DFT results

Calculations on the ligand transfer F* + AlCl(CH3)2 → Cl* + AlF(CH3)2, which hands Cl to the added Al atom (originally bonded to 5 F) on α-AlF3(01-12) with a single AlF3 ad-unit (A = 1.92 nm² per surface cell) with transition-state theory on ωB97M-V//r2SCAN+rVV10 (remark: r2SCAN+rVV10 missed its lab check on barriers; a higher saddle may lie on the way; a more strongly bound state lies off this path; the barrier may be largely the molecule's release from another site; the products lie above the transition state) yield a log10 of the rate coefficient in s⁻¹ for crossing the activation barrier from the adsorbed state, 150 °C of -7.5, a log10 of the rate coefficient in s⁻¹ for crossing the activation barrier from the adsorbed state, 250 °C of -3.4 and a log10 of the rate coefficient in s⁻¹ for crossing the activation barrier from the adsorbed state, 350 °C of -0.5.
Calculations on a pair made of a carbon-for-oxygen substitution and a carbon-for-oxygen substitution in low quartz (SiO2) (charge -1, C1 symmetry, local vibrational mode: the highest of 2, shared by the defect's C and C, in a phonon gap) with RPBE at r2SCAN's lattice (remark: its lab check passed, but had no case like this) yield a harmonic frequency of 1006 cm-1.
With ωB97X-D3(BJ), we obtain for the gas-phase reaction CoCp(CO) + cyclo[NHSiH2NHSiH2] → CoH(cyclo[NSiH2NHSiH2])Cp(CO) (second reactant: a molecular model of a silazane ring of two Si; surface modeled: silicon nitride) (remark: a structure keeps a stray imaginary mode) an entropy of reaction at 298 K and 1 bar of -184.7 J/(mol K) and a zero-point energy difference (products minus reactants) of 1.6 kJ/mol.
With transition-state theory on HSE06-D3(BJ)//r2SCAN+rVV10, we obtain for the reaction O-H* + Mo(MeCp)(CO)2(NO) → O-Mo(CO)2(NO)* + MeCpH (Mo(MeCp)(CO)2(NO) = dicarbonyl(methylcyclopentadienyl)(nitrosyl)molybdenum) at a full inhibitor layer of (dimethylamino)trimethylsilane (bound by SiMe3(NMe2) + H* → SiC3H9* + C2H7N; 2.7 per nm²), less one molecule per cell, on amorphous Al2O3 surface with an OH density of 7.2 nm⁻² (A = 1.11 nm², P = 10 Pa) (remark: not checked against measurements; an unconfirmed saddle; one patch of a glass that a learned potential made; the slab has a lower form; with estimated vibrations) a log10(r_net / s⁻¹) per site at 150 °C, competing reactions neglected of -10.7, a log10(r_net / s⁻¹) per site at 250 °C, competing reactions neglected of -9.1 and a log10(r_net / s⁻¹) per site at 350 °C, competing reactions neglected of -8.0.